First-principles data

Within r2SCAN, Ca₂HfRuO₆ [#123] (remark: doubtful: it includes the strain energy of another functional's geometry) is found to have a formation enthalpy of -2.68 eV per atom.

Within LDA (VWN), ZrSeTe [#160] (in the MoSeTe lattice) is found to have a calculated bandgap energy of 0.00 eV.